First-principles data

Compound & Space group & Theory & Formation enthalpy [eV/atom] \\
\hline
YScCo2Al & No. 44 & r2SCAN & -0.3 \\
La$_2$Ir$_4$AlSn$_3$ & P$\bar{4}$m2 & r2SCAN & -0.7 \\
ordered Cs$_{0.25}$Rb$_{0.75}$Br & Pm$\bar{3}$m & r²SCAN+rVV10 & -2.0 \\
CuMn$_5$O$_{12}$ & C2/m & r²SCAN+U+rVV10 & -1.5 \\
KYbP$_2$O$_7$ & P2$_1$/c & r2SCAN & -2.8 \\
YIr$_5$Si$_2$ & Immm & r2SCAN & -0.7 \\
BeSnCl4 & Pmn21 & r²SCAN+rVV10 & -1.4 \\
La2Al3Sn3 & Pmmm & r2SCAN & -0.4 \\
RbTl$_2$PbBr$_5$ & Immm & r²SCAN+rVV10 & -1.1 \\
Rb$_2$Cr$_2$TiSe$_6$ & C2/m & r²SCAN+rVV10 & -1.2 \\
BaCaSbF$_7$ & P2$_1$/c & r2SCAN & -3.5 \\
BaMg2Au3 & Cmcm & r2SCAN & -0.7 \\